First-principles data

When ordered ScZr₁.₅Ti₁.₅P₂ (Pmn2₁, #31) ((2,2) superlattice) is calculated with HSE06, the near-Fermi-level density of states (DOS, window half-width ≈ 0.4 eV) is 0.554 states/eV per atom.
We ran SCAN+rVV10 on ordered Ta₃Al₀.₅Ga₀.₅ (Amm2, #38) ((1,1) superlattice) and found that its calculated band gap Eg is 0.00 eV.
When CoNiInSb (Pmn21) is calculated with PET-OMat-S (machine-learned potential), the formation energy per atom is -0.07 eV/atom.
When 2H-GeC is calculated with G0W0+BSE, the refractive index n at 589 nm with electron-hole interaction is 2.956.
When LiNbO3-type MgTiO₃ (R3c, #161) is calculated with MS-B86bl, the hole conductivity effective mass (directional harmonic mean) is 1.933 mₑ.
We ran LDA (VWN) on InN (P4₂/mnm, #136) and found that its calculated band gap Eg is 0.00 eV. Experiment gives InN (wurtzite, P63mc) a band gap of 0.7 eV (298 K, approximate).
We ran WC on Ni2Ga2Al (P-3m1) and found that its near-Fermi-level density of states (DOS, window half-width ≈ 0.4 eV) is 0.280 states/eV per atom.
When ZrSe₂ (R3̄m, #166) is calculated with LDA, the average volume per atom is 24.2 Å3/atom.
When V2Cr2GaSnC2 (P-3m1) (2 + 2 superlattice) is calculated with r2SCAN (remark: doubtful), the average volume per atom is 12.7 Å3/atom.
When ordered MgSnSb₀.₅P₀.₅As (P1, #1) ((1,1) superlattice) is calculated with HSE06, the Sb–neighbour distance averaged over the 4 closest atoms is 2.784 angstrom.
We ran PBEsol on a two-dimensional structure of Sb₂S₂Te and found that its electron affinity is 4.73 eV.
We ran r2SCAN on MoMnFeGa (F-43m) and found that its average volume per atom is 12.3 Å3/atom.
When HfSnTe4 (P3m1) (1 + 1 superlattice) is calculated with MACE-MPA-0 (machine-learned potential) (remark: doubtful: it relaxed to a cell whose proportions differ from the given one's by over 8%), the modulus of rigidity (Hill average) is 9.23 GPa, the Young's modulus E in the Hill approximation is 22.82 GPa, the highest zone-center phonon frequency of the computed cell is 164.4 1/cm and the Poisson's ratio (Voigt–Reuss–Hill average) is 0.237.
We ran LDA on B19 TiAu (Pmma) and found that its near-Fermi-level density of states (DOS, window half-width ≈ 0.4 eV) is 1.224 states/eV per atom and its spin polarization near the Fermi level is 4.13 %.
When Sr₂Mg₄CuAu (C2/m, #12) ((2,2) superlattice) is calculated with LDA, the near-Fermi-level density of states (DOS, window half-width ≈ 0.4 eV) is 0.564 states/eV per atom.
When Zr4CoRh (P4/mmm) (1 + 1 superlattice) is calculated with r2SCAN, the average volume per atom is 19.0 Å3/atom.
When AgInSe₂ (R3̄m, #166) is calculated with WC, the B0 is 74 GPa. In the lab, AgInSe2 (chalcopyrite, I-42d) shows a bulk modulus of 42 GPa.
When FePd₂Ag (P4/mmm, #123) is calculated with EAM (force field), the modulus of rigidity (Hill average) is 45.47 GPa, the Young's modulus E in the Hill approximation is 124.1 GPa, the elastic stiffness constant C11 is 240.3 GPa, the elastic stiffness constant C12 is 98.20 GPa, the elastic stiffness constant C13 is 135.6 GPa and the elastic stiffness constant C33 is 169.2 GPa.
When Y₂ScGaC (P4/mmm, #123) is calculated with LDA, the near-Fermi-level density of states (DOS, window half-width ≈ 0.4 eV) is 0.434 states/eV per atom.
We ran PET-OMat-S (machine-learned potential) on ordered Ta₀.₅Nb₀.₅Ir₃ (P6̄m2, #187) ((1,1) superlattice) and found that its B0 is 311 GPa.
We ran HSE06 on TaMoRhCu5 (Amm2) (1 + 1 superlattice) (remark: doubtful: it includes the strain energy of another functional's geometry) and found that its formation energy per atom is 0.21 eV/atom.
We ran SOGGA on FeCo₄Pd₃ (I4/mmm, #139) and found that its near-Fermi-level density of states (DOS, window half-width ≈ 0.4 eV) is 1.068 states/eV per atom, its spin polarization near the Fermi level is -63.08 % and its maximum local spin moment is 2.756 μB.
When ordered HfI₂.₅Br₀.₅ (Amm2, #38) is calculated with rev-vdW-DF2, the formation energy per atom is -1.26 eV/atom.
When CoSnPb (P4/mbm, #127) ((1,1) superlattice) is calculated with r2SCAN, the average volume per atom is 19.4 Å3/atom.